DFT results

VNi4Pt4 in P1 by r2SCAN meta-GGA -> average QTAIM charge of V 1.36 e, average QTAIM charge of Ni 0.23 e, average QTAIM charge of Pt -0.58 e